Calculated properties

La3Cu2Ag4 (space group C2/m) by r²SCAN => ratio of absorption cross-section to particle volume for a small sphere suspended in water at wavelengths of 400 to 700 nm 33 μm²/μm³, ratio of absorption cross-section to particle volume for a small sphere suspended in water at wavelengths of 700 to 1350 nm 3.3 μm²/μm³
Pd2PtP (space group Pnma) by r²SCAN => ratio of absorption cross-section to particle volume for a small sphere suspended in water at wavelengths of 400 to 700 nm 18 μm²/μm³, ratio of absorption cross-section to particle volume for a small sphere suspended in water at wavelengths of 700 to 1350 nm 5.3 μm²/μm³
Rh3Ir3Pt (space group R-3) by r²SCAN => ratio of absorption cross-section to particle volume for a small sphere suspended in water at wavelengths of 400 to 700 nm 6.7 μm²/μm³, ratio of absorption cross-section to particle volume for a small sphere suspended in water at wavelengths of 700 to 1350 nm 1.6 μm²/μm³
MgZn2-type ThTc2 by r²SCAN => ratio of absorption cross-section to particle volume for a small sphere suspended in water at wavelengths of 400 to 700 nm 8.4 μm²/μm³, ratio of absorption cross-section to particle volume for a small sphere suspended in water at wavelengths of 700 to 1350 nm 2.7 μm²/μm³
Rb2LaThS4 (space group P2/m) by r2SCAN+rVV10 => ratio of absorption cross-section to particle volume for a small sphere suspended in water at wavelengths of 400 to 700 nm 3.6 μm²/μm³, ratio of absorption cross-section to particle volume for a small sphere suspended in water at wavelengths of 700 to 1350 nm 7.6 μm²/μm³
CaPt2Sb2 (space group P2_1/m) by r²SCAN => ratio of absorption cross-section to particle volume for a small sphere suspended in water at wavelengths of 400 to 700 nm 22 μm²/μm³, ratio of absorption cross-section to particle volume for a small sphere suspended in water at wavelengths of 700 to 1350 nm 6.2 μm²/μm³
MgNiSn4 (space group I4/mcm) by r²SCAN => ratio of absorption cross-section to particle volume for a small sphere suspended in water at wavelengths of 400 to 700 nm 8.9 μm²/μm³, ratio of absorption cross-section to particle volume for a small sphere suspended in water at wavelengths of 700 to 1350 nm 3.5 μm²/μm³
Ca8MgAu2 (space group C2/m) by r²SCAN => ratio of absorption cross-section to particle volume for a small sphere suspended in water at wavelengths of 400 to 700 nm 59 μm²/μm³, ratio of absorption cross-section to particle volume for a small sphere suspended in water at wavelengths of 700 to 1350 nm 5.4 μm²/μm³
Y2PtGa3 (space group Fmmm) by r²SCAN => ratio of absorption cross-section to particle volume for a small sphere suspended in water at wavelengths of 400 to 700 nm 19 μm²/μm³, ratio of absorption cross-section to particle volume for a small sphere suspended in water at wavelengths of 700 to 1350 nm 6.2 μm²/μm³
La4C2S (space group R-3m) by r2SCAN+rVV10 => ratio of absorption cross-section to particle volume for a small sphere suspended in water at wavelengths of 400 to 700 nm 20 μm²/μm³, ratio of absorption cross-section to particle volume for a small sphere suspended in water at wavelengths of 700 to 1350 nm 8.2 μm²/μm³
La2Ir3AuSb4 (space group P-4m2) by r²SCAN => ratio of absorption cross-section to particle volume for a small sphere suspended in water at wavelengths of 400 to 700 nm 15 μm²/μm³, ratio of absorption cross-section to particle volume for a small sphere suspended in water at wavelengths of 700 to 1350 nm 8.1 μm²/μm³
RbNaIn4 (space group P6/mmm) by r²SCAN => ratio of absorption cross-section to particle volume for a small sphere suspended in water at wavelengths of 400 to 700 nm 13 μm²/μm³, ratio of absorption cross-section to particle volume for a small sphere suspended in water at wavelengths of 700 to 1350 nm 3.7 μm²/μm³
MoCoP2 (space group P6_3/mmc) by r²SCAN => ratio of absorption cross-section to particle volume for a small sphere suspended in water at wavelengths of 400 to 700 nm 12 μm²/μm³, ratio of absorption cross-section to particle volume for a small sphere suspended in water at wavelengths of 700 to 1350 nm 4.3 μm²/μm³
Ca2Pd6Te (space group C2/m) by r²SCAN => ratio of absorption cross-section to particle volume for a small sphere suspended in water at wavelengths of 400 to 700 nm 21 μm²/μm³, ratio of absorption cross-section to particle volume for a small sphere suspended in water at wavelengths of 700 to 1350 nm 6.7 μm²/μm³
Pd8InAl2 (space group C2/m) by r²SCAN => ratio of absorption cross-section to particle volume for a small sphere suspended in water at wavelengths of 400 to 700 nm 22 μm²/μm³, ratio of absorption cross-section to particle volume for a small sphere suspended in water at wavelengths of 700 to 1350 nm 5.1 μm²/μm³
Mg2Pd3Sn (space group Cmmm) by r²SCAN => ratio of absorption cross-section to particle volume for a small sphere suspended in water at wavelengths of 400 to 700 nm 30 μm²/μm³, ratio of absorption cross-section to particle volume for a small sphere suspended in water at wavelengths of 700 to 1350 nm 3.3 μm²/μm³